{"formula": "CuCo", "sg": "P-6m2", "xc": "SevenNet-0 (machine-learned potential)", "ΔHf [eV per atom]": 0.14}
{"formula": "AlGa3SbAs3", "sg": "R3m", "xc": "DFT (PBEsol)", "ΔHf [eV per atom]": -0.26}
{"formula": "NbTiGeSi3", "sg": "C2", "case": "(100) slab, 8.4 Å film", "xc": "DFT (PBE)", "remark": "doubtful: it includes the strain energy of another functional's geometry", "surface energy σ [J/m2]": 1.78}
{"formula": "BiSb3SeTe5", "sg": "Cm", "case": "neutral Sb_i defect, 30-atom cell, from the pure elements", "xc": "MACE-MPA-0 (machine-learned potential)", "remark": "doubtful: it includes the strain energy of another functional's geometry", "formation enthalpy [eV]": 1.92}
{"formula": "Si8Ge3C3Sn2", "sg": "P3m1", "xc": "DFT (PBE)", "near-Fermi-level density of states (DOS, window half-width ≈ 0.4 eV) [states/eV per atom]": 0.203}
{"formula": "GeSi14C", "sg": "P3m1", "case": "neutral Si vacancy (site 2 of 14), 48-atom cell, from the pure elements", "xc": "DFT-LDA", "remark": "doubtful: it includes the strain energy of another functional's geometry", "formation enthalpy [eV]": 3.06}
{"formula": "AgCoSi2", "sg": "Pmc21", "xc": "DFT (PBE)", "remark": "doubtful: it includes the strain energy of another functional's geometry", "ΔHf [eV per atom]": -0.08}
{"formula": "ε-FeSi", "sg": "P213", "case": "neutral Fe vacancy, 32-atom cell, Si-rich", "xc": "DFT (PBEsol)", "formation enthalpy [eV]": 0.16}
{"formula": "orthorhombic PtGe", "case": "(100) slab, 8.6 Å film", "xc": "PET-OMAD-S (machine-learned potential)", "surface energy σ [J/m2]": 1.50}
{"formula": "monoclinic InSe", "sg": "C2/m", "case": "freestanding sheet, 2 layers", "xc": "DFT-LDA", "ionisation energy [eV]": 5.63}
{"formula": "CuNiCo", "sg": "P3m1", "case": "(11-20) slab, 3.8 Å film", "xc": "PET-OMat-S (machine-learned potential)", "surface energy σ [J/m2]": 2.19}
{"formula": "GaIn2P3", "sg": "P3m1", "xc": "DFT (PBEsol)", "unit-cell edge length a [Å]": 4.054, "length of lattice vector c [Å]": 9.949}
{"formula": "Mo4SeTe7", "sg": "P3m1", "case": "Sb_Te defect (site 3 of 7), 1 in 21", "xc": "r2SCAN meta-GGA", "remark": "doubtful: it includes the strain energy of another functional's geometry", "substitution energy [eV]": 1.24}
{"formula": "Al2GaAsP2", "sg": "Imm2", "xc": "GFN1-xTB (tight binding)", "bulk modulus [GPa]": 67}
{"formula": "InScN2", "sg": "P4/mmm", "case": "(110) slab, 11.4 Å film", "xc": "PBE+D2", "remark": "doubtful: the gap is so narrow that the bands may be crossed or inverted", "computed electronic band gap [eV]": 0.09}
{"formula": "Ga2InN3", "sg": "P3m1", "case": "neutral In_i defect, 36-atom cell, from the pure elements", "xc": "DFT-LDA", "remark": "doubtful: it includes the strain energy of another functional's geometry", "formation enthalpy [eV]": 6.35}
{"formula": "Al4SbAs3", "sg": "P-43m", "xc": "DFT-LDA", "Vickers hardness predicted by an empirical model [GPa]": 5.973, "longitudinal sound speed in the polycrystalline material [km/s]": 5.535, "speed of sound (shear waves, polycrystal) [km/s]": 3.157, "ΘD (elastic) [K]": 363.3}
{"formula": "VTaC", "sg": "P3m1", "case": "(11-20) slab, 6.0 Å film", "xc": "DFT (PBE)", "E_vac − EF [eV]": 3.55}
{"formula": "Rb2PdTe2", "sg": "Immm", "case": "(100) surface, 5.9 Å film", "xc": "rev-vdW-DF2", "E_vac − EF [eV]": 3.19}
{"formula": "Pb4Se3S", "sg": "Pm-3m", "xc": "DFT (PBE)", "ΘD (elastic) [K]": 200.4}
{"formula": "SnPb3O4", "sg": "Pmm2", "case": "freestanding sheet, 1 layer", "xc": "DFT-LDA", "remark": "doubtful", "ionisation energy [eV]": 5.12}
{"formula": "MoTaS2Se2", "sg": "P3m1", "case": "Al_Mo defect, 1 in 4", "xc": "DFT (PBE)", "near-Fermi-level density of states (DOS, window half-width ≈ 0.4 eV) [states/eV per atom]": 0.572}
{"formula": "tetragonal TiBaO3", "sg": "P4mm", "case": "neutral V_Ti defect, 30-atom cell", "xc": "revPBE", "total spin magnetic moment of the cell [Bohr magnetons]": 4, "largest atomic spin magnetic moment [Bohr magnetons]": 0.528}
{"formula": "L12 Cu3Fe", "xc": "EAM (force field)", "remark": "not the ground state", "bulk modulus [GPa]": 130}
{"formula": "AsPNb2O8", "sg": "Pc", "xc": "DFT (PBE)", "computed electronic band gap [eV]": 2.36}
{"formula": "Al2GaInP4", "sg": "Cm", "xc": "PET-MAD-S 1.6 (machine-learned potential)", "cell volume per atom [Å3/atom]": 21.7}
{"formula": "fcc Cu", "case": "(111) slab, 16.5 Å film", "xc": "LDA (VWN)", "computed electronic band gap [eV]": 0.00, "measured": "bulk Cu (Fm-3m): band gap 0 eV (a metal, no gap)"}
{"formula": "Ti4WC5", "sg": "R-3m", "case": "N_C defect (site 3 of 3), 6.67% N", "xc": "DFT-LDA", "near-Fermi-level density of states (DOS, window half-width ≈ 0.4 eV) [states/eV per atom]": 0.202}
{"formula": "TiBrCl", "sg": "P4/nmm", "case": "(100) slab, 11.5 Å film", "xc": "HSE06 hybrid DFT", "E_vac − E_CBM [eV]": 3.14}
{"formula": "As4S3Se3", "sg": "Cm", "xc": "PBE+D3(BJ)", "electron effective mass [m_e]": 0.17}
{"formula": "GePbSi2C3Sn", "sg": "Cm", "xc": "PET-OMAD-S (machine-learned potential)", "ΔHf [eV per atom]": 0.62}
{"formula": "MoSi3C4", "sg": "Cm", "case": "neutral C_Si defect (site 5 of 6), 32-atom cell", "xc": "DFT (PBE)", "mean radial displacement of the defect's first coordination shell (positive outward) [Å]": -0.196, "max. displacement of host atoms [Å]": 0.276}